DFT results

GaAl2B2N5 (No. 8), +2% [001] uniaxial strain | SevenNet-l3i5 (machine-learned potential) | cell volume per atom 8.9 Å³/atom
Zr4AlN3 (No. 194) | PET-OMat-S (machine-learned potential) | C44 116.3 GPa
Lu2CoRu5B4 (No. 65), biaxial ε_∥ = +2%, (010) plane | PBEsol | cell length a 5.544 Å | cell parameter along the b axis 8.980 Å | unit-cell edge length c 6.071 Å | density ρ 10.52 g/cc | average nearest-neighbor distance ⟨d_NN⟩ 2.287 Å | d_min(Co–first shell) 2.119 Å
body-centered tetragonal Sn (No. 139), biaxial ε_∥ = +1.2%, (110) plane | LDA (remark: doubtful) | total energy per atom referenced to zero strain 1.325 meV/atom
TiTaC2 (No. 12), +1.5% [001] uniaxial strain | PBEsol | DOS within ~0.2 eV of E_F 0.288 states/eV per atom | total energy per atom referenced to zero strain 3.454 meV/atom | uniaxial tensile stress (negative in compression) 7.511 GPa
CaPbO2 (No. 51) | PBE (remark: doubtful: it includes the strain energy of another functional's geometry) | E_form -1.88 eV atom⁻¹
Hf2N2S (P63/mmc) | PBE | E_form -1.71 eV atom⁻¹
Ge4OS3 (No. 6) | HSE06@PBE | theoretical band gap E_g 1.45 eV